Simulation summary

MACE-MPA-0 (machine-learned potential) gives orthorhombic Mg2ZnCu2O5 (magnesium zinc copper oxide) (Imm2, orthorhombic) a polycrystalline shear modulus in the Voigt-Reuss-Hill approximation of 27.05 GPa, an aggregate Young's modulus Y (VRH) of 75.26 GPa, a Hill-averaged Poisson ratio of 0.391, a polycrystalline P-wave velocity of 5.876 km s⁻¹, an isotropic aggregate V_S of 2.485 km s⁻¹ and a Debye temperature (elastic) of 363.7 K. GGA-PBEsol predicts that SrAl2P2 (P63/mmc) has a polycrystalline shear modulus in the Voigt-Reuss-Hill approximation of 44.93 GPa, an aggregate Young's modulus Y (VRH) of 110.5 GPa, a C11 of 131.9 GPa, a C12 of 37.61 GPa, a C13 of 35.63 GPa and a C33 of 130.3 GPa.